Q: What does r2SCAN meta-GGA give for hexagonal Y-Pt compound YPt3 (space group P6_3/mmc, No. 194)?
A: The nearest neighbours (Pt–Pt) is 2.74 Å and the nearest neighbours (Y–Pt) is 2.90 Å.

Q: What does r2SCAN+rVV10 give for monoclinic YICl2 (space group C2/m, No. 12)?
A: The nearest neighbours (Y–Cl) is 2.64 Å and the nearest neighbours (Y–I) is 3.02 Å.

Task: estimate the r2SCAN+rVV10 result for C11H13ClN2O5S (space group P-1).
Answer: nearest neighbours (C–H) 1.08 Å, nearest neighbours (O–N) 1.22 Å, nearest neighbours (C–C) 1.38 Å, nearest neighbours (C–O) 1.41 Å, nearest neighbours (O–S) 1.44 Å and nearest neighbours (C–N) 1.46 Å

Q: What does r2SCAN meta-GGA give for orthorhombic lunar caustic (space group P2_12_12, No. 18)?
A: The nearest neighbours (N–O) is 1.26 Å and the nearest neighbours (Ag–O) is 2.39 Å.

Task: estimate the r2SCAN+rVV10 result for trigonal cesium potassium niobium chloride CsKNbCl6 (space group P-31c, No. 163).
Answer: nearest neighbours (Nb–Cl) 2.43 Å, nearest neighbours (K–Cl) 3.12 Å and nearest neighbours (Cs–Cl) 3.40 Å

Task: estimate the r2SCAN meta-GGA result for rhombohedral potassium silver aluminum fluoride KAg2AlF6 (space group R-3, No. 148).
Answer: nearest neighbours (Al–F) 1.81 Å, nearest neighbours (Ag–F) 2.35 Å and nearest neighbours (K–F) 2.58 Å

Q: What does r2SCAN meta-GGA give for orthorhombic hafnium zirconium boride HfZrB3 (space group Cmcm, No. 63)?
A: The nearest neighbours (B–B) is 1.84 Å, the nearest neighbours (Hf–B) is 2.51 Å and the nearest neighbours (Zr–B) is 2.54 Å.

Q: What does r2SCAN meta-GGA give for orthorhombic Ti-V-Pt compound Ti2VPt5 (space group Ibam, No. 72)?
A: The nearest neighbours (V–Pt) is 2.61 Å and the nearest neighbours (Ti–Pt) is 2.65 Å.

Task: estimate the r2SCAN meta-GGA result for Ca5Ga4 (space group C2/m).
Answer: nearest neighbours (Ga–Ga) 2.52 Å and nearest neighbours (Ca–Ga) 3.14 Å

Task: estimate the r2SCAN+rVV10 result for monoclinic C12H16CdK2N12O16 (space group C2/m, No. 12).
Answer: nearest neighbours (O–H) 0.98 Å, nearest neighbours (N–H) 1.03 Å, nearest neighbours (C–O) 1.22 Å, nearest neighbours (C–N) 1.35 Å, nearest neighbours (Cd–N) 2.30 Å and nearest neighbours (K–O) 2.78 Å

Task: estimate the r2SCAN meta-GGA result for ZrRuGa (space group P-62m).
Answer: nearest neighbours (Ru–Ga) 2.58 Å and nearest neighbours (Zr–Ru) 2.78 Å

Q: What does r2SCAN+rVV10 give for monoclinic CsInP2Se7 (space group C2, No. 5)?
A: The nearest neighbours (P–Se) is 2.18 Å, the nearest neighbours (In–Se) is 2.73 Å and the nearest neighbours (Cs–Se) is 3.63 Å.

Task: estimate the r2SCAN meta-GGA result for monoclinic Nb-Pd-Pt compound Nb2Pd8Pt (space group C2/m, No. 12).
Answer: nearest neighbours (Nb–Pd) 2.73 Å, nearest neighbours (Pd–Pd) 2.74 Å and nearest neighbours (Pd–Pt) 2.74 Å

Task: estimate the r2SCAN meta-GGA result for orthorhombic tungsten molybdenum nickel boride WMo2NiB3 (space group Cmcm, No. 63).
Answer: nearest neighbours (B–B) 1.86 Å, nearest neighbours (Ni–B) 2.08 Å, nearest neighbours (Mo–B) 2.30 Å and nearest neighbours (W–B) 2.35 Å

Task: estimate the r2SCAN+rVV10 result for monoclinic potassium calcium neptunium selenide K2CaNpSe4 (space group P2/m, No. 10).
Answer: nearest neighbours (Np–Se) 2.80 Å, nearest neighbours (Ca–Se) 2.95 Å and nearest neighbours (K–Se) 3.23 Å

Q: What does r2SCAN meta-GGA give for tetragonal Fe-Rh-Pt compound FeRhPt2 (space group P4/mmm, No. 123)?
A: The nearest neighbours (Fe–Rh) is 2.71 Å and the nearest neighbours (Pt–Pt) is 2.71 Å.

Q: What does r2SCAN meta-GGA give for rhombohedral Zr-Cr-Mn compound Zr3Cr2Mn7 (space group R-3m, No. 166)?
A: The nearest neighbours (Mn–Mn) is 2.51 Å, the nearest neighbours (Cr–Mn) is 2.52 Å, the nearest neighbours (Zr–Mn) is 2.97 Å and the nearest neighbours (Zr–Cr) is 3.05 Å.

Task: estimate the r2SCAN meta-GGA result for Mn2Ni9Sb (space group P4/mmm).
Answer: nearest neighbours (Mn–Ni) 2.49 Å, nearest neighbours (Ni–Ni) 2.49 Å and nearest neighbours (Ni–Sb) 2.55 Å

Q: What does r2SCAN meta-GGA give for tetragonal MgRuTeO6 (space group P4_2nm, No. 102)?
A: The nearest neighbours (Te–O) is 1.94 Å, the nearest neighbours (Ru–O) is 1.97 Å and the nearest neighbours (Mg–O) is 2.02 Å.

Task: estimate the r2SCAN meta-GGA result for MgZrNiRh (space group F-43m).
Answer: nearest neighbours (Mg–Rh) 2.73 Å and nearest neighbours (Zr–Ni) 2.73 Å

Task: estimate the r2SCAN meta-GGA result for tetragonal Hf-Co-Au compound Hf3Co2Au (space group P4/mmm, No. 123).
Answer: nearest neighbours (Hf–Co) 2.75 Å and nearest neighbours (Hf–Au) 2.94 Å

Q: What does r2SCAN+rVV10 give for La2MgRu (space group Cmcm)?
A: The nearest neighbours (Mg–Ru) is 2.72 Å and the nearest neighbours (La–Ru) is 2.77 Å.

Task: estimate the r2SCAN+rVV10 result for trigonal sodium lithium protactinium bromide NaLiPaBr6 (space group P-31c, No. 163).
Answer: nearest neighbours (Li–Br) 2.74 Å, nearest neighbours (Pa–Br) 2.80 Å and nearest neighbours (Na–Br) 2.95 Å

Q: What does r2SCAN meta-GGA give for LiCd2GaS4 (space group I-42m)?
A: The nearest neighbours (Ga–S) is 2.29 Å, the nearest neighbours (Li–S) is 2.47 Å and the nearest neighbours (Cd–S) is 2.53 Å.

Q: What does r2SCAN meta-GGA give for Cu2AuInS4 (space group I-42m)?
A: The nearest neighbours (Cu–S) is 2.27 Å, the nearest neighbours (Au–S) is 2.45 Å and the nearest neighbours (In–S) is 2.49 Å.

Q: What does r2SCAN+rVV10 give for rhombohedral AgTe2Se (space group R3m, No. 160)?
A: The nearest neighbours (Ag–Se) is 2.75 Å, the nearest neighbours (Ag–Te) is 2.93 Å and the nearest neighbours (Te–Se) is 3.03 Å.

Q: What does r2SCAN+rVV10 give for hexagonal SnTeSe3 (space group P6_3mc, No. 186)?
A: The nearest neighbours (Sn–Se) is 2.75 Å and the nearest neighbours (Te–Se) is 2.83 Å.

Q: What does r2SCAN meta-GGA give for tetragonal yttrium tin antimonide Y2Sn3Sb (space group I4_1/amd, No. 141)?
A: The nearest neighbours (Sn–Sn) is 2.91 Å, the nearest neighbours (Sn–Sb) is 3.08 Å and the nearest neighbours (Y–Sn) is 3.18 Å.

Task: estimate the r2SCAN+rVV10 result for CsPuSiS4 (space group P-1).
Answer: nearest neighbours (Si–S) 2.10 Å, nearest neighbours (Pu–S) 2.82 Å and nearest neighbours (Cs–S) 3.44 Å

Q: What does r2SCAN+rVV10 give for CsYGeCl6 (space group P312)?
A: The nearest neighbours (Y–Cl) is 2.64 Å, the nearest neighbours (Ge–Cl) is 2.66 Å and the nearest neighbours (Cs–Cl) is 3.43 Å.

Q: What does r2SCAN meta-GGA give for CaCuCmO3Cl (space group P4/nmm)?
A: The nearest neighbours (Cu–O) is 1.95 Å, the nearest neighbours (Cm–O) is 2.31 Å, the nearest neighbours (Ca–O) is 2.46 Å and the nearest neighbours (Cu–Cl) is 2.72 Å.

Q: What does r2SCAN+U give for monoclinic strontium cobalt ruthenium oxide Sr2CoRuO6 (space group C2/m, No. 12)?
A: The nearest neighbours (Co–O) is 1.87 Å, the nearest neighbours (Ru–O) is 1.94 Å and the nearest neighbours (Sr–O) is 2.60 Å.